DFT results

dyscrasite (Ag$_{3}$Sb) [Pmm2, orthorhombic], (001) plane strained biaxially by +1% by r²SCAN => longest Sb bond length in the first coordination shell 3.268 Å, out-of-plane strain normal to (001) -1.369 %
MnO$_{6}$Sr$_{2}$Ti [P4/mmm, tetragonal], at the lattice parameters of Ca$_{2}$TiMnO$_{6}$ by GGA-PBEsol (remark: doubtful) => DOS within ~0.2 eV of E$_{F}$ 0.072 states/eV per atom, spin polarisation near the Fermi level 97.86 %
Mo$_{3}$Ru$_{12}$W [Pmm2, orthorhombic], -1% uniaxial strain parallel to [001] by GGA-PBEsol (remark: doubtful) => strain energy 1.868 meV/atom
WMo2Si6 [C222], -3% biaxial strain in the (001) plane by LAK => calculated E$_{gap}$ 0.34 eV
PbIn2ZrO6 [R32], at 3 GPa by GGA-PBE => average volume per atom 13.6 Å³ per atom
In3GaSe3S [P3m1], -0.75% biaxial strain in the (0001) plane by PBE+D3(BJ) => average volume per atom 27.2 Å³ per atom
MoN$_{2}$V [P-6m2, hexagonal], (0001) plane strained biaxially by -1.5% by PET-OMAD-S (machine-learned potential) => strain energy 8.450 meV/atom, average in-plane stress (tensile positive) -10.23 GPa
LiOSbSe [R3m, rhombohedral] by SevenNet-l3i5 (machine-learned potential) (remark: without LO-TO splitting) => ω$_{max}$(Γ) 304 cm^-1
Al$_{5}$Cu$_{3}$Pt$_{2}$ [P4/mmm, tetragonal], (001) plane strained biaxially by +1.5% by PET-OMat-S (machine-learned potential) => average volume per atom 14.2 Å³ per atom
Al$_{2}$As$_{2}$GaInSb$_{2}$ [Pm, monoclinic], (001) plane strained biaxially by +2.4% by GGA-PBE => strain energy 10.05 meV/atom, average in-plane stress (tensile positive) 2.305 GPa
Ga4Al2Sb2PN3 [Pm], +2.4% uniaxial strain along [001] by MACE-MPA-0 (machine-learned potential) => strain energy 2.829 meV/atom, tension-positive uniaxial stress 1.974 GPa
C$_{2}$Hf$_{3}$N$_{3}$Zr$_{2}$ [R3m, rhombohedral], +1.6% (0001) biaxial strain, out-of-plane dimension fixed by GGA-PBE => average nearest-neighbor distance 2.306 Å, d$_{min}$(N–first shell) 2.275 Å, longest N bond length in the first coordination shell 2.401 Å
Zr2N [P42/mnm], -1.5% biaxial strain in the (001) plane by GGA-PBEsol => DOS within ~0.2 eV of E$_{F}$ 0.519 states/eV per atom, strain energy 9.010 meV/atom, average in-plane stress (tensile positive) -6.022 GPa
InLiN$_{4}$Ta$_{2}$ [I-4m2, tetragonal] by PET-MAD-S 1.6 (machine-learned potential) => B$_{0}$ 241 GPa
magnesium silicon nitride [P3m1, trigonal], (0001) plane strained biaxially by +0.5% by GGA-PBE => out-of-plane strain normal to (0001) -0.206 %
Ge$_{5}$SiTi$_{10}$ [Amm2, orthorhombic] by GGA-PBEsol => lattice parameter along the a axis 5.137 Å, unit-cell parameter b 12.95 Å, lattice parameter c 7.489 Å, density 5.801 g cm⁻³, average nearest-neighbor distance 2.557 Å, d$_{min}$(Ti–first shell) 2.539 Å